Computed values

formula, space group, method, result
AlGa7P8, F-43m, DFT-r2SCAN, largest Pockels coefficient 1.54 pm/V; largest n3r 42.4 pm/V; largest n3r over the permittivity along the field 3.80 pm/V; refractive index 3.018
GaScBa2S5, Cmc2_1, r2SCAN and r2SCAN+rVV10, largest Pockels coefficient 2.18 pm/V; largest n3r 25.8 pm/V; largest n3r over the permittivity along the field 2.17 pm/V
KF·2H2O, Pmc2_1, r2SCAN and r2SCAN+rVV10, largest Pockels coefficient 0.70 pm/V; largest n3r 1.82 pm/V; largest n3r over the permittivity along the field 0.40 pm/V
AlGaSe3, Cmc2_1, r2SCAN and r2SCAN+rVV10, largest Pockels coefficient 1.60 pm/V; largest n3r 34.5 pm/V; largest n3r over the permittivity along the field 2.52 pm/V
SnSe2, I-42d, r2SCAN and r2SCAN+rVV10, largest Pockels coefficient 12.3 pm/V; largest n3r 229 pm/V; largest n3r over the permittivity along the field 21.3 pm/V
CaGa2As2O7, R32, DFT-r2SCAN, largest Pockels coefficient 1.83 pm/V; largest n3r 11.0 pm/V; largest n3r over the permittivity along the field 0.97 pm/V
Ca4LuO(BO3)3, Cm, DFT-r2SCAN, largest Pockels coefficient 1.99 pm/V; largest n3r 10.8 pm/V; largest n3r over the permittivity along the field 1.00 pm/V
GaInSr2O5, Cmc2_1, DFT-r2SCAN, largest Pockels coefficient 1.14 pm/V; largest n3r 8.66 pm/V; largest n3r over the permittivity along the field 0.65 pm/V
Al3LaCaO7, P2_1, DFT-r2SCAN, largest Pockels coefficient 0.85 pm/V; largest n3r 4.67 pm/V; largest n3r over the permittivity along the field 0.38 pm/V
CuLaO3, Ama2, DFT-r2SCAN, largest Pockels coefficient 9.13 pm/V; largest n3r 141 pm/V; largest n3r over the permittivity along the field 9.77 pm/V
MgZnSe2, P-4m2, r2SCAN and r2SCAN+rVV10, largest Pockels coefficient 1.44 pm/V; largest n3r 17.2 pm/V; largest n3r over the permittivity along the field 2.18 pm/V
Sn2Ba3, P4_32_12, DFT-r2SCAN, largest Pockels coefficient 0.73 pm/V; largest n3r 59.3 pm/V; largest n3r over the permittivity along the field 2.11 pm/V
alpha-Pb3V2O8, C2, DFT-r2SCAN, largest Pockels coefficient 6.70 pm/V; largest n3r 74.3 pm/V; largest n3r over the permittivity along the field 2.37 pm/V
Sr2SiSe4, Ama2, r2SCAN and r2SCAN+rVV10, largest Pockels coefficient 2.57 pm/V; largest n3r 29.3 pm/V; largest n3r over the permittivity along the field 2.84 pm/V
CaSrNF, R3m, DFT-r2SCAN, largest Pockels coefficient 5.96 pm/V; largest n3r 52.4 pm/V; largest n3r over the permittivity along the field 3.03 pm/V
FeSi4As4, P1, DFT-r2SCAN, largest Pockels coefficient 0.61 pm/V; largest n3r 40.7 pm/V; largest n3r over the permittivity along the field 2.03 pm/V